{"formula": "NaLaMgTeO6", "sg": "P21/m", "xc": "r2SCAN", "remark": "has imaginary modes", "high-frequency relative permittivity": 3.59, "index of refraction (n)": 1.89, "double refraction": 0.066, "sub-bandgap reflectance": 0.096, "electronic polarisability [Å³ per formula unit]": 13.4, "highest polar LO phonon frequency [cm-1]": 861}
{"formula": "BaSn2O3", "sg": "C2/c", "xc": "HSE06", "high-frequency relative permittivity": 5.13, "index of refraction (n)": 2.27, "double refraction": 0.127, "sub-bandgap reflectance": 0.150, "electronic polarisability [Å³ per formula unit]": 17.4}
{"formula": "PbCo₂(HPO₄)(PO₄)(OH)·H₂O", "sg": "P2₁/m", "xc": "r²SCAN+U and HSE06", "remark": "has imaginary modes", "high-frequency relative permittivity": 3.19, "index of refraction (n)": 1.78, "double refraction": 0.043, "sub-bandgap reflectance": 0.079, "electronic polarisability [Å³ per formula unit]": 19.3, "highest polar LO phonon frequency [cm-1]": 3796}
{"formula": "YBi3Cr4O12", "sg": "Pm", "xc": "r²SCAN+U and HSE06", "high-frequency relative permittivity": 5.94, "ionic dielectric constant ε_ion": 39.2, "index of refraction (n)": 2.44, "double refraction": 0.023, "sub-bandgap reflectance": 0.175, "electronic polarisability [Å³ per formula unit]": 34.2}
{"formula": "Rb₂ZnI₄", "sg": "P2₁/m", "xc": "r²SCAN and r²SCAN+rVV10", "remark": "has imaginary modes", "high-frequency relative permittivity": 3.24, "index of refraction (n)": 1.80, "double refraction": 0.025, "sub-bandgap reflectance": 0.082, "electronic polarisability [Å³ per formula unit]": 30.1, "highest polar LO phonon frequency [cm-1]": 198}
{"formula": "double perovskite Sr₂CoTeO₆", "xc": "HSE06", "high-frequency relative permittivity": 3.78, "index of refraction (n)": 1.95, "double refraction": 0.007, "sub-bandgap reflectance": 0.103, "electronic polarisability [Å³ per formula unit]": 14.5}
{"formula": "CH3CoNa3O7P2", "sg": "P21/m", "xc": "HSE06", "high-frequency relative permittivity": 2.46, "index of refraction (n)": 1.57, "double refraction": 0.023, "sub-bandgap reflectance": 0.049, "electronic polarisability [Å³ per formula unit]": 15.0}
{"formula": "Lu₂TiO₅", "sg": "Pnma", "xc": "HSE06", "high-frequency relative permittivity": 4.31, "index of refraction (n)": 2.08, "double refraction": 0.111, "sub-bandgap reflectance": 0.122, "electronic polarisability [Å³ per formula unit]": 12.3}
{"formula": "ZnHfO₃", "sg": "R3̄c", "xc": "r2SCAN", "remark": "has imaginary modes", "high-frequency relative permittivity": 4.38, "index of refraction (n)": 2.09, "double refraction": 0.047, "sub-bandgap reflectance": 0.125, "electronic polarisability [Å³ per formula unit]": 7.46, "highest polar LO phonon frequency [cm-1]": 692}
{"formula": "Hg3SiS2F6", "sg": "P-3m1", "xc": "r²SCAN and r²SCAN+rVV10", "remark": "has imaginary modes", "high-frequency relative permittivity": 3.81, "index of refraction (n)": 1.95, "double refraction": 0.327, "sub-bandgap reflectance": 0.104, "electronic polarisability [Å³ per formula unit]": 23.5, "highest polar LO phonon frequency [cm-1]": 763}
{"formula": "MgHgSe2", "sg": "Pmn21", "xc": "r²SCAN and r²SCAN+rVV10", "high-frequency relative permittivity": 6.72, "ionic dielectric constant ε_ion": 5.89, "index of refraction (n)": 2.59, "double refraction": 0.128, "sub-bandgap reflectance": 0.197, "electronic polarisability [Å³ per formula unit]": 17.2}
{"formula": "Zr2N2S", "sg": "P63/mmc", "xc": "HSE06", "high-frequency relative permittivity": 7.97, "index of refraction (n)": 2.82, "double refraction": 0.007, "sub-bandgap reflectance": 0.227, "electronic polarisability [Å³ per formula unit]": 12.2}